r2SCAN+rVV10 gives RbNiPuSe3 [P21/m, #11] an absolute value of the spin moment μS at the Ni site (SOC included) of 1.12 μ_B, an absolute value of the spin moment μS at the Pu site (SOC included) of 4.29 μ_B and an absolute value of the spin moment μS at the Se site (SOC included) of 0.13 μ_B.
r2SCAN+rVV10 predicts that FrCm2Cl8 [Cmmm, #65] has an absolute local spin moment on curium including SOC of 6.52 μ_B and a net μ_spin (SOC) of 0.06 μB per formula unit.
DFT-r2SCAN gives NaPdTeO6 [P-31c, #163] an absolute value of the spin moment μS at the Pd site (SOC included) of 0.22 μ_B and a net μ_spin (SOC) of 0.99 μB per formula unit.
r2SCAN+rVV10 predicts that CaMnTe2 [P-3m1, #164] has an absolute value of the spin moment μS at the Mn site (SOC included) of 4.49 μ_B.
r2SCAN+U gives K2BaPuF8 [I-4m2, #119] an absolute value of the spin moment μS at the Pu site (SOC included) of 3.45 μ_B and a net μ_spin (SOC) of 3.85 μB per formula unit.
DFT-r2SCAN predicts that delafossite YbAgO2 has an absolute value of the spin moment μS at the Yb site (SOC included) of 0.83 μ_B.
DFT-r2SCAN predicts that NiIrB [Fdd2] has an absolute value of the spin moment μS at the Ni site (SOC included) of 0.30 μ_B and a net μ_spin (SOC) of 0.30 μB per formula unit.
DFT-r2SCAN predicts that CoNi7Pt4 [P-1, #2] has an absolute value of the spin moment μS at the Co site (SOC included) of 2.12 μ_B, an absolute value of the spin moment μS at the Ni site (SOC included) of 0.89 μ_B, an absolute value of the spin moment μS at the Pt site (SOC included) of 0.34 μ_B and a net μ_spin (SOC) of 9.03 μB per formula unit.
r2SCAN+U predicts that TlAg2NiF8 [P2/m, #10] has an absolute value of the spin moment μS at the Ag site (SOC included) of 0.31 μ_B and an absolute value of the spin moment μS at the Ni site (SOC included) of 1.71 μ_B.
r2SCAN+rVV10 gives Cs3ScNp2Se6 [C2/m, #12] an absolute value of the spin moment μS at the Np site (SOC included) of 3.57 μ_B and a net μ_spin (SOC) of 7.75 μB per formula unit.
DFT-r2SCAN predicts that Ti2FeNiPt2Ga2 [P-4m2, #115] has an absolute value of the spin moment μS at the Fe site (SOC included) of 2.30 μ_B.
r2SCAN+U gives YCrWO6 [P-31c, #163] an absolute value of the spin moment μS at the Cr site (SOC included) of 2.42 μ_B and a net μ_spin (SOC) of 3.00 μB per formula unit.
r2SCAN+rVV10 gives K3Ac2NpS6 [C2/m, #12] an absolute value of the spin moment μS at the Np site (SOC included) of 3.53 μ_B.
DFT-r2SCAN predicts that TlAm2F8 [C2/m, #12] has an absolute value of the spin moment μS at the Am site (SOC included) of 4.83 μ_B.
r2SCAN+rVV10 gives Cs3Ac2PaTe6 [C2/m, #12] an absolute value of the spin moment μS at the Pa site (SOC included) of 1.37 μ_B.
DFT-r2SCAN predicts that V2Pd5Au5 [P-1, #2] has an absolute value of the spin moment μS at the V site (SOC included) of 2.13 μ_B.